First-principles data

crystal & symmetry & case & method & remark & result & expt. \\
\hline
TiGeSi & F222 & - & DFT (r2SCAN) & - & formation enthalpy -0.4 eV per atom & - \\
face-centered cubic Cu & - & (0 0 1) surface plane, 7.3 Å thick film & DFT-PBEsol & - & work function φ 4.6 eV & work function 4.59 eV (fcc, single crystal, (001) face) \\
Li$_{2}$AuCd & Fm$\bar{3}$m & gallium-on-cadmium substitution (GaCd), sublattice concentration 1/8 & DFT (r2SCAN) & - & electronic density of states near the Fermi level (within about 0.4 eV) 0.284 states/eV per atom & - \\
HfZr$_{5}$N$_{6}$ & C2/m & - & PET-OMat-S (machine-learned potential) & - & softest optical mode frequency at q = 0 (negative if unstable) 109.2 cm^-1 & - \\
potarite (PdHg) & P4/mmm & (1 1 0) surface plane, 8.5 Å thick film & PET-OMAD-S (machine-learned potential) & - & γ$_{surf}$ 1.0 J/m^2 & - \\
Nb$_{2}$Mo$_{3}$ & - & (100) film, t$_{film}$ ≈ 13 Å, surface ∥ parent {211}_cubic, outermost Mo → W & WC & - & electronic density of states near the Fermi level (within about 0.2 eV) 0.810 states/eV per atom & - \\
ordered AlP$_{0.25}$As$_{0.75}$ & Pmm2 & neutral aluminum vacancy defect (VAl) (next to 4 As), 32-atom supercell at -2.4% equibiaxial strain parallel to (001), pure elements as reservoirs & SevenNet-l3i5 (machine-learned potential) & - & formation energy 2.2 eV & - \\
BiSbTe3 & P2/m & sheet, 1 layer & PBE+D3(BJ) & - & cleavage energy E$_{cl}$ 0.5 J/m^2 & - \\
Sc$_{5}$AlN$_{6}$ & C2/m & selenium-on-nitrogen substitution (SeN) (next to 6 Sc), sublattice concentration 1/12 & LDA (VWN) & - & computed occupied-unoccupied gap 0.000 eV & - \\
Hf$_{4}$ZrC$_{4}$N & Imm2 & - & PET-MAD-S 1.6 (machine-learned potential) & - & volume 12 Å^3/atom & - \\
PtPdSi & I$\bar{4}$m2 & - & SevenNet-l3i5 (machine-learned potential) & doubtful & G$_{VRH}$ 36.58 GPa; VRH-averaged elastic modulus E 103.6 GPa; c$_{11}$ 265.5 GPa; c$_{12}$ 175.8 GPa; c$_{44}$ 31.90 GPa; Poisson's ratio (Voigt–Reuss–Hill average) 0.416 & - \\
MnFe$_{6}$Co & P4/mmm & palladium-on-cobalt substitution (PdCo), sublattice concentration 1/4 & DFT (r2SCAN) & - & electronic density of states near the Fermi level (within about 0.4 eV) 0.698 states/eV per atom; spin polarization P close to the Fermi level -33.58 %; net spin magnetisation per cell 81.41 μB; largest atomic spin magnetic moment 2.979 μB & - \\